First-principles data

Sn3Zr5P (P63/mcm, hexagonal), r2SCAN structure / r2SCAN with spin–orbit coupling / resistivity–mean free path product for transport along a, constant-λ approximation: 32.9 ×10⁻¹⁶ Ω m² / resistivity–mean free path product for transport along c, constant-λ approximation: 17.6 ×10⁻¹⁶ Ω m² / ρ0λ from the directionally averaged conductivity in the constant-mean-free-path approximation: 25.5 ×10⁻¹⁶ Ω m²
Pd4Sc5Si6 (Immm, orthorhombic), r2SCAN structure, axes a < b < c / LAK / resistivity–mean free path product for transport along a, constant-λ approximation: 23.0 ×10⁻¹⁶ Ω m² / product of bulk resistivity and electron mean free path for current along b, with constant mean free path: 42.6 ×10⁻¹⁶ Ω m² / resistivity–mean free path product for transport along c, constant-λ approximation: 62.9 ×10⁻¹⁶ Ω m² / ρ0λ from the directionally averaged conductivity in the constant-mean-free-path approximation: 36.2 ×10⁻¹⁶ Ω m²
ZrGe2 (Cmcm, orthorhombic), r2SCAN structure, axes c < a < b / r2SCAN meta-GGA / resistivity–mean free path product for transport along a, constant-λ approximation: 20.8 ×10⁻¹⁶ Ω m² / product of bulk resistivity and electron mean free path for current along b, with constant mean free path: 56.4 ×10⁻¹⁶ Ω m² / resistivity–mean free path product for transport along c, constant-λ approximation: 18.5 ×10⁻¹⁶ Ω m² / ρ0λ from the directionally averaged conductivity in the constant-mean-free-path approximation: 25.0 ×10⁻¹⁶ Ω m²
Zr2Mg (R-3m, rhombohedral), r2SCAN structure / LAK / resistivity–mean free path product for transport along a, constant-λ approximation: 14.7 ×10⁻¹⁶ Ω m² / resistivity–mean free path product for transport along c, constant-λ approximation: 108 ×10⁻¹⁶ Ω m² / ρ0λ from the directionally averaged conductivity in the constant-mean-free-path approximation: 20.6 ×10⁻¹⁶ Ω m²
B20 RhSi, r2SCAN structure / HSE06 hybrid DFT / product of bulk resistivity and electron mean free path, ρ₀λ, for constant mean free path: 93.4 ×10⁻¹⁶ Ω m²
Cu3Au-type Ir3Sc, r2SCAN structure / r2SCAN with spin–orbit coupling / product of bulk resistivity and electron mean free path, ρ₀λ, for constant mean free path: 6.99 ×10⁻¹⁶ Ω m²
ScPd (Pm-3m), r2SCAN structure / HSE06 hybrid DFT / product of bulk resistivity and electron mean free path, ρ₀λ, for constant mean free path: 7.82 ×10⁻¹⁶ Ω m²
RuYSi (Pnma, orthorhombic), r2SCAN structure, axes b < a < c / r2SCAN meta-GGA / resistivity–mean free path product for transport along a, constant-λ approximation: 30.5 ×10⁻¹⁶ Ω m² / product of bulk resistivity and electron mean free path for current along b, with constant mean free path: 11.6 ×10⁻¹⁶ Ω m² / resistivity–mean free path product for transport along c, constant-λ approximation: 16.7 ×10⁻¹⁶ Ω m² / ρ0λ from the directionally averaged conductivity in the constant-mean-free-path approximation: 16.8 ×10⁻¹⁶ Ω m²
K2Cs (P63/mmc, hexagonal), r2SCAN structure / r2SCAN with spin–orbit coupling / resistivity–mean free path product for transport along a, constant-λ approximation: 38.0 ×10⁻¹⁶ Ω m² / resistivity–mean free path product for transport along c, constant-λ approximation: 35.3 ×10⁻¹⁶ Ω m² / ρ0λ from the directionally averaged conductivity in the constant-mean-free-path approximation: 37.1 ×10⁻¹⁶ Ω m²
L12 Al3Lu (Pm-3m), r2SCAN structure / r2SCAN with spin–orbit coupling / product of bulk resistivity and electron mean free path, ρ₀λ, for constant mean free path: 13.3 ×10⁻¹⁶ Ω m²
Ag2SrGe2 (I4/mmm, tetragonal), r2SCAN structure / HSE06 hybrid DFT / resistivity–mean free path product for transport along a, constant-λ approximation: 18.7 ×10⁻¹⁶ Ω m² / resistivity–mean free path product for transport along c, constant-λ approximation: 12.6 ×10⁻¹⁶ Ω m² / ρ0λ from the directionally averaged conductivity in the constant-mean-free-path approximation: 16.1 ×10⁻¹⁶ Ω m²
Hf5NiSn3 (P63/mcm), r2SCAN structure / r2SCAN with spin–orbit coupling / resistivity–mean free path product for transport along a, constant-λ approximation: 32.3 ×10⁻¹⁶ Ω m² / resistivity–mean free path product for transport along c, constant-λ approximation: 10.0 ×10⁻¹⁶ Ω m² / ρ0λ from the directionally averaged conductivity in the constant-mean-free-path approximation: 18.5 ×10⁻¹⁶ Ω m²
CaPt2 (P63/mmc), r2SCAN structure / GGA-PBEsol / resistivity–mean free path product for transport along a, constant-λ approximation: 19.2 ×10⁻¹⁶ Ω m² / resistivity–mean free path product for transport along c, constant-λ approximation: 22.0 ×10⁻¹⁶ Ω m² / ρ0λ from the directionally averaged conductivity in the constant-mean-free-path approximation: 20.0 ×10⁻¹⁶ Ω m²
Ga2RhLi (Fm-3m, cubic), r2SCAN structure / LAK / product of bulk resistivity and electron mean free path, ρ₀λ, for constant mean free path: 8.25 ×10⁻¹⁶ Ω m²
CaPtGa (Pnma), r2SCAN structure, axes b < a < c / HSE06 hybrid DFT / resistivity–mean free path product for transport along a, constant-λ approximation: 14.1 ×10⁻¹⁶ Ω m² / product of bulk resistivity and electron mean free path for current along b, with constant mean free path: 10.5 ×10⁻¹⁶ Ω m² / resistivity–mean free path product for transport along c, constant-λ approximation: 24.2 ×10⁻¹⁶ Ω m² / ρ0λ from the directionally averaged conductivity in the constant-mean-free-path approximation: 14.5 ×10⁻¹⁶ Ω m²
Pd5As (C2/m, monoclinic), r2SCAN structure, axes a < b < c / r2SCAN meta-GGA / ρ0λ from the directionally averaged conductivity in the constant-mean-free-path approximation: 15.7 ×10⁻¹⁶ Ω m²